formula; system; method; remark; magnitude of the vacuum-level offset between the two faces [eV]
unsupported 8-cation-layer ZrO₂ (101) slab cleaved from the centrosymmetric orthorhombic Pbcn phase; indexed on a 5.0 × 5.6 × 5.2 Å cell, with 2 H2O taken up on each face per 41 Å² cell; r2SCAN on r2SCAN+rVV10 geometries; "not checked against measurements; the Pbcn crystal isn't quite a minimum; it may have no barrier to the lower form; sensitive to the arrangement of H; only metastable"; 0.00
self-supporting (001)-cut sheet of tetragonal anatase (I41/amd) TiO₂ made up of 6 layers of cations; 2×2 cell, with 3 × (O replaced by NH) on each face per 57 Å² cell; r2SCAN on r2SCAN+rVV10 geometries; "not checked against measurements; sensitive to the arrangement of H"; 0.00
free-standing (101) slab of tetragonal (P42/nmc) HfO₂ with 5 cation layers; indexed on a 3.6 × 3.6 × 5.2 Å cell, with 1 HF taken up on each face per 45 Å² cell; PBEsol on r2SCAN+rVV10 geometries; "not checked against measurements; sensitive to the arrangement of H"; 0.00
vacuum-separated Hf₀.₅Zr₀.₅O₂ (010) slab containing 6 cation planes and constructed from the non-centrosymmetric orthorhombic structure (space group Pca2_1); polar axis c, Hf and Zr in alternate planes, with 4 H2O taken up on each face per 27 Å² cell; r2SCAN on r2SCAN+rVV10 geometries; "not checked against measurements; some molecules are loosely bound and turn easily; sensitive to the arrangement of H"; 0.01